First-principles data

LDA gives In6LaLi (space group P4/mmm, tetragonal) (+3% uniaxial strain parallel to [110]) a density of states within about 0.2 eV of the Fermi energy of 0.486 states/eV per atom.
GFN1-xTB (tight binding) predicts that ordered Sn0.1Si0.4Ge0.5 (space group Cm, monoclinic) (+1.6% uniaxial strain parallel to [001]) (remark: doubtful: the gap is so narrow that the bands may be inverted) has an orientationally averaged effective hole mass (harmonic average) of 0.161 m₀.